Computed values

According to DFT (PBEsol), K4Cu2AsSb (Amm2) (-3% uniaxial strain along [100], other dimensions held) has a calculated bandgap of 1.1 eV.